First-principles data

1. amorphous indium gallium zinc oxide with an atomic ratio of In:Ga:Zn = 3:1:1, O atom (neighbours Ga at 1.83 Å (which has 4 O), Zn at 1.86 Å (4 O), In at 2.04 Å (5 O); 3.11 Å from the defect) at an O vacancy (charge 0; the missing O was bonded to 1 In and 3 Zn; nearest metals In at 1.2 Å, Zn at 2.0 Å, Zn at 2.4 Å, Zn at 2.8 Å and Zn at 3.3 Å), 1 eV broadening, energy scale calibrated to ZnO's measured peak: r²SCAN with a full core hole (remark: not checked against measurements; a learned potential made the glass) X-ray absorption cross section at the single peak of the oxygen K edge 1.30 Mb